Calculated properties

Crystal & Space group & Theory & Result \\
\hline
YSc2In3Se6 & C2/m & r2SCAN+rVV10 & elastic modulus c11 84.4 GPa; elastic modulus c12 23.0 GPa; elastic modulus c13 28.5 GPa; elastic modulus c22 84.5 GPa; elastic modulus c23 28.0 GPa; elastic modulus c33 85.3 GPa \\
PdPS4 & P-1 & r2SCAN+rVV10 & elastic modulus c45 -6.9 GPa; elastic modulus c46 9.1 GPa; elastic modulus c56 -4.5 GPa \\
AmBrCl2 & Pm & r2SCAN+rVV10 shifted to the HSE06 gap & n(0) 2.09; high-frequency dielectric constant ε_∞ 4.38; real refractive index (589 nm) 2.32; optical anisotropy Δn in the long-wavelength limit 0.163; refractive-index anisotropy at 589 nm 0.362; direct absorption onset at α = 1 μm⁻¹ 2.49 eV \\
KMnCr2O8 & P-1 & r2SCAN+U & first-neighbor distance r(Cr–O) 1.59 Å; first-neighbor distance r(Mn–O) 1.90 Å; first-neighbor distance r(K–O) 2.75 Å \\